Calculated properties

At the DFT-r2SCAN level, Ru2MoNb3 (space group P4/mmm) (-0.75% axial strain in the [001] direction) shows an average strain perpendicular to the loading direction of 0.222 %.